Simulation summary

Task: estimate the HSE06 on r²SCAN geometries result for ZnTe (F-43m) with a substitutional gallium concentration of 1.1×10²¹ cm⁻³ (6.25% of the zinc sublattice) (periodically repeated neutral impurity, at the pure host's r2SCAN+rVV10 lattice constants, SOC not included) (remark: not checked against measurements; unreliable, as the coarse k-mesh may polarize the carriers falsely; its carriers are neither clearly free nor bound).
Answer: minority-spin VBM minus majority-spin VBM 0.029 eV